DFT results

Task: estimate the PBEsol result for NiPdSi₂ (#11) (-1% biaxial strain in the (001) plane).
Answer: longest distance from Pd to its first shell of neighbours 2.846 Å and strain normal to the (001) plane 1.242 %

Task: estimate the PBEsol result for Ni₂Pd₃Co (#38).
Answer: longest distance from Pd to its first shell of neighbours 2.716 Å

Task: estimate the LDA result for PdPtSi₂ (#31) (-2% uniaxial strain along [100]).
Answer: longest distance from Pd to its first shell of neighbours 2.883 Å and mean transverse strain 0.736 %

Task: estimate the PBEsol result for Ni₂Pd₂SiGe₃ (#6) (+3% biaxial strain in the (001) plane).
Answer: longest distance from Pd to its first shell of neighbours 3.054 Å and strain normal to the (001) plane -3.612 %